Calculated properties

| Formula | Space group | Theory | Result |
|---|---|---|---|
| LiAgNpO5 | C2/c | DFT-r2SCAN | hole effective mass along [10−1] 0.84 mₑ; b-axis hole effective mass 4.7 mₑ; effective hole mass 13° away from the [101] direction 8.0 mₑ |
| Na5SiAs3 | P21/c | DFT-r2SCAN | effective hole mass along a direction tilted 8° from the normal to the a–b plane 0.98 mₑ; b-axis hole effective mass 3.0 mₑ; m_h at 8° to [100] 3.8 mₑ |
| CaCuScTe3 | P21/m | r²SCAN+rVV10 | b-axis hole effective mass 0.19 mₑ; effective hole mass 15° away from the [101] direction 1.1 mₑ; effective hole mass 6° away from the [10−1] direction 3.3 mₑ |
| LiCa2NS | P4/mmm | DFT-r2SCAN | m_h (∥ ab) 0.62 mₑ |
| YAuTe2 | R3m | r²SCAN+rVV10 | m_h (∥ ab) 0.57 mₑ; effective hole mass along the crystallographic c axis 0.30 mₑ |
| C9H7ClN2S2 | P21 | r²SCAN+rVV10 | b-axis hole effective mass 6.1 mₑ; m_h at 3° to [100] 8.4 mₑ; effective hole mass along a direction tilted 3° from the normal to the a–b plane 30 mₑ |
| Sr3GdRhO6 | R-3c | DFT-r2SCAN | m_h (∥ ab) 4.2 mₑ; effective hole mass along the crystallographic c axis 2.4 mₑ |
| C5H8N2O | P-1 | r²SCAN+rVV10 | effective hole mass 29° away from the [111] direction 6.6 mₑ; effective hole mass 21° away from the [01−1] direction 16 mₑ; effective hole mass 9° away from the [1−1−1] direction 35 mₑ |
| RbTl2CrBr6 | R-3 | r²SCAN+U+rVV10 | m_h (∥ ab) 1.2 mₑ; effective hole mass along the crystallographic c axis 2.5 mₑ |
| Cu(NH3)2CO3 | P21/c | r²SCAN+rVV10 | b-axis hole effective mass 7.0 mₑ |
| Sn6SiO8 | P63mc | DFT-r2SCAN | m_h (∥ ab) 4.0 mₑ; effective hole mass along the crystallographic c axis 3.7 mₑ |
| SrCePuN3 | P21/m | DFT-r2SCAN | b-axis hole effective mass 3.9 mₑ; effective hole mass 4° away from the [101] direction 5.4 mₑ; effective hole mass 19° away from the [10−1] direction 24 mₑ |